MoO2Cl2(ads) → MoOCl2(ads) + O(ads) on Mo(321) at a CO precoverage of 7.2 nm⁻² (surface cell area 1.11 nm²) was studied in r2SCAN+rVV10//rev-vdW-DF2 (remark: the same calculation in rev-vdW-DF2 missed its lab check on clean surfaces' barriers; the layer rearranges into a higher form than its reference, and a lower one may exist), where its energy of the transition state relative to the gas-phase reactant equals -4.27 eV and its energy of the transition state less that on the clean surface, both relative to the gas equals 2.29 eV.
the surface reaction HCOOH_ads → HCO_ads + OH_ads on Ru(0001) with an O precoverage of 5.9 × 10¹⁴ atoms/cm² (surface cell area 1.02 nm²) was studied in RPBE//rev-vdW-DF2 (remark: the barrier may be too high, as the path starts above the reactants' lowest state; any barrier to entering the layer is left out), where its energy of the transition state relative to the gas-phase reactant equals 0.90 eV.
the reaction Ir(acac)3* → Ir(CH3C(O)CC(CH3)O)(acac)2* + H* on Ir(111) precovered with 3.1 C2H5 per nm² (1.61 nm² cell, acac: acetylacetonate) was studied in rev-vdW-DF2 (remark: this method missed its lab check on clean surfaces' barriers; the barrier may be too high, as the path starts above the reactants' lowest state; any barrier to entering the layer is left out), where its energy of the transition state relative to the gas-phase reactant equals -0.61 eV.
the CH3CH(CH3)OH* → CH3C(CH3)OH* + H* step on the (111) facet of Rh precovered with 1.3 hfac per nm² (1.57 nm² cell, hfac: hexafluoroacetylacetonate) was studied in optB88-vdW//rev-vdW-DF2 (remark: the same calculation in rev-vdW-DF2 missed its lab check on clean surfaces' barriers; any barrier to entering the layer is left out), where its energy of the transition state relative to the gas-phase reactant equals -0.38 eV.